DFT results

Q: What does LDA give for Y substituting for Zr in HfZrC2 [R-3m] (under +1% of biaxial strain in the (0001) plane ({111} on the underlying cubic axes), 1 in 8) (remark: doubtful: it includes the strain energy of another functional's geometry)?
A: The ΔE<sub>sub</sub> is 1.63 eV.

Task: estimate the PBEsol+D3(BJ) result for a Cl<sub>S</sub> center in monoclinic InGaSSe [Cm] (1-in-9 replacement) (remark: doubtful: it includes the strain energy of another functional's geometry).
Answer: ΔE<sub>sub</sub> -0.27 eV

Q: What does PET-OMat-S (machine-learned potential) give for a Zr<sub>Y</sub> center in hexagonal close-packed Y (1-in-36 replacement)?
A: The ΔE<sub>sub</sub> is 0.39 eV.

Task: estimate the r2SCAN+SOC result for As substituting for Si in SrSi2 [P4132] (1 in 16) (remark: doubtful: it includes the strain energy of another functional's geometry).
Answer: ΔE<sub>sub</sub> -0.21 eV

Q: What does PBE give for a B<sub>C</sub> center (site 2 of 2) in 4H-SiC [P6<sub>3</sub>mc] (1-in-16 replacement) (remark: doubtful: it includes the strain energy of another functional's geometry)?
A: The ΔE<sub>sub</sub> is 2.06 eV.

Task: estimate the PBEsol result for a Pd<sub>Cu</sub> center in C15b MgCu<sub>4</sub>Sn (1-in-16 replacement).
Answer: ΔE<sub>sub</sub> -0.46 eV

Q: What does PBEsol give for Ag substituting for Zn (site 1 of 5) in Zn5SeTe4 [R3m] (1 in 20)?
A: The ΔE<sub>sub</sub> is 1.17 eV.

Q: What does PET-OMAD-S (machine-learned potential) give for a P<sub>Se</sub> center (site 1 of 5) in triclinic TeSe<sub>5</sub> [P1] (1-in-25 replacement) (remark: doubtful: it relaxed to a cell whose proportions differ from the given one's by over 8%)?
A: The ΔE<sub>sub</sub> is 0.31 eV.

Q: What does LAK give for C substituting for N (next to 3 Ti and 3 Zr) in HfZrTiN3 [P3m1] (1 in 12) (remark: doubtful: it includes the strain energy of another functional's geometry)?
A: The ΔE<sub>sub</sub> is 1.26 eV.

Task: estimate the PBE result for a Cd<sub>In</sub> center in wurtzite InN (1-in-18 replacement) (remark: doubtful: it includes the strain energy of another functional's geometry).
Answer: ΔE<sub>sub</sub> 2.01 eV

Task: estimate the r2SCAN result for Ga substituting for Fe in FeTe [Cmme] (under -2.4% of biaxial strain in the (001) plane, 1 in 16) (remark: doubtful: it includes the strain energy of another functional's geometry).
Answer: ΔE<sub>sub</sub> 0.24 eV

Task: estimate the rVV10 result for a Ti<sub>Nb</sub> center in trigonal VTaNbC<sub>3</sub> [P3m1] (1-in-4 replacement) (remark: doubtful: it includes the strain energy of another functional's geometry).
Answer: ΔE<sub>sub</sub> -1.17 eV